DFT results

When an ordered monolayer of the carboxylic acid C7HF5O2 (R-COOH → RCOO* + H*, R = pentafluorophenyl, H* on a surface anion) on clean α-Al₂O₃(0001) surface (areal density 3.41 nm⁻², 2-molecule supercell) is calculated with optB88-vdW on rev-vdW-DF2 geometries (remark: this kind of calculation missed its lab check; such changes were mostly too negative), the change in work function on coating (the step in the vacuum level, with no band bending) is 0.08 eV.